Calculated properties

[hybrid DFT (HSE06)] Mn₃Si₂Se₆ in P3̄1c: calculated band gap = 2.19 eV